Simulation summary

## PbSnSc6S (#156)
AM05 results
remark: doubtful: it includes the strain energy of another functional's geometry
mixing energy relative to Sc6Sn2S and Sc6Pb2S in the P-3m1 structure: 0.653 meV atom⁻¹